Task: estimate the DFT (PBEsol) result for Pb2HfTiO6 [P4mm].
Answer: mass density 9.169 g/cm^3, ⟨d<sub>NN</sub>⟩ 2.042 Å, unit-cell edge length a 5.633 Å, unit-cell parameter c 4.206 Å and d<sub>min</sub>(Pb–any atom) 2.530 Å